Simulation summary

With HSE06 on r²SCAN geometries, we obtain for an O atom (neighbours Ga at 1.86 Å (which has 4 O), Zn at 1.95 Å (4 O), In at 2.04 Å (5 O); 2.72 Å from the defect) at interstitial H (charge -1; as H on metal; nearest metals Ga at 1.7 Å, Zn at 1.7 Å, Zn at 3.4 Å, In at 3.6 Å and Zn at 3.6 Å) in low-density a-InGaZnO4 model with ρ = 4.75 g·cm⁻³ (remark: such values missed their lab check; a learned potential made the glass; usually not the lowest form at this charge) a quadrupole coupling C_Q of ¹⁷O of 5.13 MHz and a field-gradient asymmetry η of 0.54.